DFT results

aqueous HF + HCl etch step that breaks the Si-O bond of the SiO2 model cluster Si(OSiH3)2(OH)-OH, associative reaction path, 1 M etchant as a preformed complex, 3 added explicit waters; r²SCAN-D4/SMD//B3LYP-D4 (remark: this method missed its lab check); ΔG‡(25 °C, largest rise from reactants or any earlier minimum) 56.1 kJ mol⁻¹; lg(k/s⁻¹) per bond from Eyring theory at 25 °C and c(preassociated etchant) = 1 mol/L 3.0
cleavage of the Ta–O bond by H3PO4 in water for the TaO(OH)2-OTaO(OH)2 cluster model of Ta2O5, 1 more explicit water molecule(s), etchant 1 M, mechanism in which the metal first takes up the new group; PBE0-D3(BJ)/SMD//B3LYP-D4 (remark: this method missed its lab check; the metal has fewer neighbors than in many solids, so may react far more easily than its film; the metal may hold too few waters; ωB97M-V's barriers on metals are below measured ones; forms with a further bridge, which can be much lower, were left out); ΔG‡(25 °C, largest rise from reactants or any earlier minimum) 57.3 kJ mol⁻¹; log10 k (Eyring, per bond, k in s⁻¹, 25 °C, 1 M etchant) 2.8
oxalic-acid wet-etch step cleaving the Ti-O bond of Ti(OH)3-OTi(OH)3, a cluster representing TiO2, in water, microsolvated by 3 extra waters, 1 mol/L etchant, metal binds the entering ligand first; PBE0-D3(BJ)/SMD//B3LYP-D4 (remark: this method missed its lab check; the metal has fewer neighbors than in many solids, so may react far more easily than its film; the metal may hold too few waters; ωB97M-V's barriers on metals are below measured ones; forms with a further bridge, which can be much lower, were left out); ΔG‡(25 °C, largest rise from reactants or any earlier minimum) 57.1 kJ mol⁻¹; log10 k (Eyring, per bond, k in s⁻¹, 25 °C, 1 M etchant) 2.8
aqueous-phase germanium–silicon bond oxidation of GeH(OH)2-SiH3 (a model cluster for SiGe) with H2O2 as the oxidant and F⁻ present, 3 additional explicit waters, 1 M preassociated etchant, alternative (not the lowest) path, multistep oxidation; ωB97M-V/C-PCM//B3LYP-D4 (remark: this method missed its lab check; rough, as a constrained structure stands in for a saddle; ωB97M-V's barriers for Ge and SiGe are far above those from measured etch rates); ΔG‡(25 °C, largest rise from reactants or any earlier minimum) 66.1 kJ mol⁻¹
the aqueous cleavage of the Si-O bond of Si(OSiH3)2(O⁻)-OSiH3 (a cluster model of SiO2 in an alkali) by HF2⁻, 3 further explicit waters, etchant at 1 mol/L, associative path; PBE0-D3(BJ)/SMD//B3LYP-D4 (remark: this method missed its lab check; continuum solvation is poor at so high a charge); ΔG‡(25 °C, largest rise from reactants or any earlier minimum) 50.6 kJ mol⁻¹; log10 k (Eyring, per bond, k in s⁻¹, 25 °C, 1 M etchant) 3.9
HF attack on cluster-modeled low-k organosilicate (Si(CH3)(OH)2-CH3) in water with Si-C bond rupture, 1 M etchant, +3 explicit H2O, dissociative route; LC-ωPBE-D3(BJ)/SMD//B3LYP-D4 (remark: this method missed its lab check); ΔG‡(25 °C, largest rise from reactants or any earlier minimum) 167.7 kJ mol⁻¹; log10 k (Eyring, per bond, k in s⁻¹, 25 °C, 1 M etchant) -16.6
the aqueous cleavage of the Si-H bond of Si(OH)3-H by HF with H3O⁺, 3 further explicit waters, etchant at 1 mol/L, its parts already together, associative path; PBE0-D3(BJ)/SMD//B3LYP-D4 (remark: this method missed its lab check); ΔG‡(25 °C, largest rise from reactants or any earlier minimum) 69.8 kJ mol⁻¹; lg(k/s⁻¹) per bond from Eyring theory at 25 °C and c(preassociated etchant) = 1 mol/L 0.6
oxidation of SiH3-H at its Si-H bond by HF-containing aqueous H2O2, one-step oxidation mechanism, with 3 additional explicit waters, etchant as a preformed complex at 1 M; LC-ωPBE-D3(BJ)/SMD//B3LYP-D4 (remark: this method missed its lab check); ΔG‡(25 °C, largest rise from reactants or any earlier minimum) 157.1 kJ mol⁻¹; lg(k/s⁻¹) per bond from Eyring theory at 25 °C and c(preassociated etchant) = 1 mol/L -14.7
aqueous silicon–hydrogen bond oxidation in the SiH(GeH3)(OH)–H cluster model of SiGe with H2O2 as the oxidant, multistep oxidation in 1 M etchant with 3 extra explicit solvent waters; ωB97M-V/C-PCM//B3LYP-D4 (remark: this method missed its lab check); ΔG‡(25 °C, largest rise from reactants or any earlier minimum) 133.7 kJ mol⁻¹; log10 k (Eyring, per bond, k in s⁻¹, 25 °C, 1 M etchant) -10.6
Si–Si bond cleavage in the SiGe cluster model SiF3-Si(SiH3)(GeH3)2 by OH⁻ in aqueous solution, plus 3 explicit H2O, etchant conc. 1 M, proceeding associatively; PBE0-D3(BJ)/SMD//B3LYP-D4 (remark: this method missed its lab check); ΔG‡(25 °C, largest rise from reactants or any earlier minimum) 42.9 kJ mol⁻¹; log10 k (Eyring, per bond, k in s⁻¹, 25 °C, 1 M etchant) 5.3
the aqueous cleavage of the Si-O bond of Si(OH)3-OB(OH)2 (a cluster model of borosilicate glass) by water (helped by NH3), 3 further explicit waters, etchant at 1 mol/L, associative path; ωB97M-V/SMD//B3LYP-D4 (remark: this method missed its lab check); ΔG‡(25 °C, largest rise from reactants or any earlier minimum) 53.5 kJ mol⁻¹; log10 k (Eyring, per bond, k in s⁻¹, 25 °C, 1 M etchant) 3.4; base-10 logarithm of the second-order rate constant per bond in L/(mol·s) from the Eyring equation at 25 °C and infinite dilution 3.4
cleavage of the Si–O bond by HF in water for the Si(OH)F2-OSiH3 cluster model of SiO2, with 4 extra explicit water molecules and 1 M etchant, via an associative route other than the lowest route identified; ωB97M-V/C-PCM//B3LYP-D4 (remark: this method missed its lab check); ΔG‡(25 °C, largest rise from reactants or any earlier minimum) 48.7 kJ mol⁻¹
acid hydrolysis of the Si-C bond of SiF3-C2H5 by H3O⁺ in water (cluster model of an as-deposited or plasma-treated low-k film), plus 3 explicit H2O, etchant conc. 1 M, proceeding associatively; PBE0-D3(BJ)/SMD//B3LYP-D4 (remark: this method missed its lab check; probably too high, as the hydronium must stay beside the bond); ΔG‡(25 °C, largest rise from reactants or any earlier minimum) 175.8 kJ mol⁻¹; log10 k (Eyring, per bond, k in s⁻¹, 25 °C, 1 M etchant) -18.0
B–O bond cleavage in B(OH)2-OSi(OH)3 (a borosilicate glass cluster model) by OH⁻ in aqueous solution, plus 2 explicit H2O, etchant conc. 1 M, proceeding associatively; LC-ωPBE-D3(BJ)/SMD//B3LYP-D4 (remark: this method missed its lab check); ΔG‡(25 °C, largest rise from reactants or any earlier minimum) 56.1 kJ mol⁻¹; log10 k (Eyring, per bond, k in s⁻¹, 25 °C, 1 M etchant) 3.0
the aqueous cleavage of the Si-H bond of SiH(GeH3)2-H (a cluster model of SiGe) by HF2⁻ with NH4⁺, 3 further explicit waters, etchant at 1 mol/L, its parts already together, associative path; PBE0-D3(BJ)/SMD//B3LYP-D4 (remark: this method missed its lab check); ΔG‡(25 °C, largest rise from reactants or any earlier minimum) 81.0 kJ mol⁻¹; lg(k/s⁻¹) per bond from Eyring theory at 25 °C and c(preassociated etchant) = 1 mol/L -1.4
Si–C bond breaking by HF molecules in aqueous solution for SiF3–CH2F, a cluster model of an unexposed or plasma-treated low-k dielectric film, plus 3 explicit H2O, etchant conc. 1 M, proceeding associatively; ωB97M-V/C-PCM//B3LYP-D4 (remark: this method missed its lab check); effective activation Gibbs energy at 25 °C (maximum rise above the lowest preceding minimum, reactants and off-path minima included) 133.5 kJ mol⁻¹; log10 k (Eyring, per bond, k in s⁻¹, 25 °C, 1 M etchant) -10.6
Al–N bond cleavage in AlCl2(H2O)-NHAl(OH)2(H2O) (a cluster model of AlN) by HF together with H3O⁺ in aqueous solution, 3 extra explicit H2O, [preassociated etchant] = 1 M, via initial coordination of the entering group to the metal; LC-ωPBE-D3(BJ)/SMD//B3LYP-D4 (remark: this method missed its lab check; the metal has fewer neighbors than in many solids, so may react far more easily than its film; the metal may hold too few waters; ωB97M-V's barriers on metals are below measured ones; forms with a further bridge, which can be much lower, were left out); ΔG‡(25 °C, largest rise from reactants or any earlier minimum) 61.3 kJ mol⁻¹; lg(k/s⁻¹) per bond from Eyring theory at 25 °C and c(preassociated etchant) = 1 mol/L 2.0
neutral hydrolysis of the Si-O bond of Si(C6H5)(OH)2-OSiH3 in water (cluster model of a low-k film or silane monolayer), associative reaction in pure water with 3 more waters included explicitly, alternative to the lowest route found; PBE0-D3(BJ)/SMD//B3LYP-D4 (remark: this method missed its lab check); ΔG‡(25 °C, largest rise from reactants or any earlier minimum) 83.2 kJ mol⁻¹
Si–Si bond scission in Si(SiH3)3-SiH3 (Si cluster model) by aqueous F⁻ in the presence of NH4⁺, reactants plus 3 explicit H2O, preformed etchant complex conc. 1 M, direct non-adduct route; r²SCAN-D4/SMD//B3LYP-D4 (remark: this method missed its lab check); ΔG‡(25 °C, largest rise from reactants or any earlier minimum) 142.6 kJ mol⁻¹; lg(k/s⁻¹) per bond from Eyring theory at 25 °C and c(preassociated etchant) = 1 mol/L -12.2
the aqueous cleavage of the Si-N bond of SiF3-NHSiH3 (a cluster model of silicon nitride) by OH⁻, 1 further explicit water, etchant at 1 mol/L, associative path; ωB97M-V/C-PCM//B3LYP-D4 (remark: this method missed its lab check; with so few waters the barrier may be far off; ωB97M-V's Si-N barriers are far below those from measured etch rates); ΔG‡(25 °C, largest rise from reactants or any earlier minimum) 79.5 kJ mol⁻¹; log10 k (Eyring, per bond, k in s⁻¹, 25 °C, 1 M etchant) -1.1
aqueous scission of the Si-Si bond in SiHF-Si by water, assisted by H3PO4, on the edge of a 10-atom silicon cage terminated with H, a cluster model of Si (100), plus 3 explicit H2O, etchant conc. 1 M, proceeding associatively; r²SCAN-D4/SMD//B3LYP-D4 (remark: this method missed its lab check); ΔG‡(25 °C, largest rise from reactants or any earlier minimum) 81.2 kJ mol⁻¹; log10 k (Eyring, per bond, k in s⁻¹, 25 °C, 1 M etchant) -1.4
the aqueous cleavage of the Si-Si bond of Si(OH)3-Si(SiH3)2GeH3 (a cluster model of SiGe) by OH⁻, 3 further explicit waters, etchant at 1 mol/L, associative path; PBE0-D3(BJ)/SMD//B3LYP-D4 (remark: this method missed its lab check); ΔG‡(25 °C, largest rise from reactants or any earlier minimum) 64.7 kJ mol⁻¹; log10 k (Eyring, per bond, k in s⁻¹, 25 °C, 1 M etchant) 1.4
H3PO4-facilitated water attack on cluster-modeled SiGe (Ge(SiH3)2(OH)-SiH3) with Ge-Si bond rupture in an aqueous medium, with 3 extra water molecules treated explicitly, 1 mol L⁻¹ etchant, direct pathway involving no adduct; ωB97M-V/C-PCM//B3LYP-D4 (remark: this method missed its lab check; ωB97M-V's barriers for Ge and SiGe are far above those from measured etch rates); ΔG‡(25 °C, largest rise from reactants or any earlier minimum) 181.6 kJ mol⁻¹; log10 k (Eyring, per bond, k in s⁻¹, 25 °C, 1 M etchant) -19.0
cleavage of the Si–O bond by HF in water for the Si(OH)2F-OSi(OH)3 cluster model of SiO2, plus 6 explicit H2O, etchant conc. 1 M, proceeding associatively; PBE0-D3(BJ)/SMD//B3LYP-D4 (remark: this method missed its lab check); ΔG‡(25 °C, largest rise from reactants or any earlier minimum) 35.2 kJ mol⁻¹; log10 k (Eyring, per bond, k in s⁻¹, 25 °C, 1 M etchant) 6.6